DFT results

Zr2Se3S, sheet, +3% biaxial strain in its plane by PBE0@PBE (remark: doubtful) → ionization potential (IP) 6.8 eV
AuCoIn (P63/mmc) by GGA-PBEsol → calculated bandgap energy 0.0 eV
TiMo3N4 (P2/m), -2.4% biaxial strain in the (100) plane, other dimensions held by GGA-PBEsol → near-Fermi-level density of states (DOS, window half-width ≈ 0.2 eV) 0.393 states/eV per atom, total energy per atom referenced to zero strain 34.25 meV atom⁻¹, ⟨σ_∥⟩ (tension positive) -24.62 GPa
SmCo2Al3 (P6/mmm), +1.5% biaxial (0001) strain at constant perpendicular cell length by SevenNet-l3i5 (machine-learned potential) → total energy per atom referenced to zero strain 5.207 meV atom⁻¹, ⟨σ_∥⟩ (tension positive) 3.325 GPa
β-Fe2PO5 (I41/amd), -1% biaxial strain in the (001) plane by GGA-PBEsol → perpendicular strain ε_⊥ along the (001) normal 1.206 %
CsSnBr2I (Pm), using the CsGeBr2I cell parameters by r²SCAN → average nearest-neighbor distance 3.120 angstrom, mean distance between the tin site and the 2 closest atoms 2.874 angstrom
CsPbBr3 (I4/mcm) by HSE06@PBE → calculated direct gap E_g,dir 2.506 eV
Sr2HfPbO6 (Amm2) by GGA-PBEsol → hole effective mass (harmonic mean over directions) 0.965 m_e